Computed values

Calculations on chalcostibite CuSbS₂ (-2.4% uniaxial strain along [010], other dimensions held) with GLLB-SC yield a calculated minimum direct band gap of 2.267 eV. Experimentally, unstrained CuSbS2 (Pnma) has a smallest direct gap of 1.6 eV (300 K, optical absorption).
With DFT-HSE06, we obtain for intermetallic Mg₄Cu₃In [P4/mmm, #123] a calculated band gap of 0.0 eV.
With PET-OMat-S (machine-learned potential), we obtain for intermetallic CaAuInGa [C2/m, #12] a B_0 of 56 GPa.
Calculations on Ir2CuZn4 [Cmmm] (on the lattice of Ir2AuZn4) with DFT-PBEsol yield an electron-phonon coupling constant λ of 0.185 and an electron mean free path λ (300 K) of 21.00 nm.
Calculations on YTiBr₂Cl₄ [P1, #1] with PET-OMat-S+D3(BJ) (machine-learned potential) yield a B_0 of 13 GPa.
Calculations on B3 BeSe (+2.4% biaxial strain in the (111) plane) with CAM-B3LYP yield a calculated minimum direct band gap of 7.960 eV, an elastic strain energy of 9.894 meV atom⁻¹ and a ⟨σ_∥⟩ (tension positive) of 4.373 GPa. As measured, unstrained BeSe (zincblende, F-43m) has a smallest direct gap of 5.5 eV (direct gap at zone centre).
Calculations on Ba₃Zn₃AsP₂H₃ [R3, #146] with SG4 (remark: doubtful: it includes the strain energy of another functional's geometry) yield a formation energy per atom of -0.7 eV per atom.
With DFT-r2SCAN, we obtain for intermetallic LaCu₂Al₃ [P6/mmm, #191] a density of electronic states g(E) within roughly 0.2 eV on either side of the Fermi level of 0.280 states/eV per atom.